crystal; functional; valence offset (film less substrate) [eV]; conduction offset (film less substrate) [eV]
P42/mnm MgH2(100) deposited on Fd-3m Si(100), coincidence cell 3; r2SCAN+rVV10 with HSE06 band edges; -2.57; 1.20